DFT-LDA run on YFeRuAsP (C2) (remark: doubtful: it includes the strain energy of another functional's geometry) finished: alloy formation enthalpy from the I4mm parent compounds YRu2AsP and YFe2AsP = 41.77 meV atom⁻¹
DFT-LDA run on SbSeS (Cm) (remark: doubtful: it includes the strain energy of another functional's geometry) finished: alloy formation enthalpy from the C2/m parent compounds SbSe2 and SbS2 = 10.38 meV atom⁻¹
HSE06 hybrid DFT run on Ba2Ag3GaAl4 (P-4m2), Mg replacing Ag (MgAg) (4-fold site), 8.33% Mg doping finished: density of electronic states g(E) within roughly 0.4 eV on either side of the Fermi level = 0.466 states/eV per atom
HSE06 hybrid DFT run on MgZr2In (P4/mmm), Ga substituting for In, 1 in 8 finished: density of electronic states g(E) within roughly 0.4 eV on either side of the Fermi level = 0.663 states/eV per atom
r2SCAN meta-GGA run on Ni2V2O7 (C2/c) (remark: not the ground state) finished: hole effective mass (harmonic mean over directions) = 3.000 m_e, modulus of rigidity (Hill average) = 35.07 GPa, aggregate Young's modulus Y (VRH) = 93.87 GPa, maximum spin magnetic moment on a single atom = 1.636 Bohr magnetons, Voigt-Reuss-Hill Poisson ratio ν_VRH = 0.338, polycrystalline P-wave velocity = 6.119 km s⁻¹
r2SCAN meta-GGA run on ScNbC2 (P63/mmc), W substituting for Sc, 1 in 8 finished: density of electronic states g(E) within roughly 0.4 eV on either side of the Fermi level = 0.337 states/eV per atom
HSE06+D3(BJ) run on Pt5Se9Te (P3m1), neutral Se vacancy defect (VSe) (site 6 of 9), supercell of 60 atoms finished: density of electronic states g(E) within roughly 0.4 eV on either side of the Fermi level = 0.163 states/eV per atom
SevenNet-0 (machine-learned potential) run on PtCu3 (Pm-3m), Hf replacing Cu (HfCu), 1 in every 24 substituted finished: substitution energy E_sub = -1.70 eV
r2SCAN meta-GGA run on Hf2MoWO10 (Pm) finished: electron effective mass m* = 0.98 m_e
HSE03 run on Hf2TiCrN4 (I-4m2) finished: density of electronic states g(E) within roughly 0.2 eV on either side of the Fermi level = 0.289 states/eV per atom, spin polarisation near the Fermi level = 16.37 %, maximum spin magnetic moment on a single atom = 2.980 Bohr magnetons
r2SCAN meta-GGA run on HfZr3Pd2 (P4mm) finished: incompressibility = 133 GPa
PET-MAD-S 1.6 (machine-learned potential) run on ZrTi6Sb6 (P6/mmm) finished: incompressibility = 97 GPa